Calculated properties

TiV<sub>2</sub>Tc<sub>2</sub>Co (P-3m1, no. 164), pair: Co Tc / PET-OMATPES, in a cluster expansion on structures that the potential relaxed and DFT didn't / disordering temperature T<sub>dis</sub> (MLIP-CE): 260 K / temperature of complete disorder from a cluster expansion fitted to a machine-learned potential: 320 K / fraction of antisite defects at 1000 K (ML potential cluster expansion): 66.7 % / chemical ordering energy from a cluster expansion fitted to a machine-learning potential: 7 meV atom⁻¹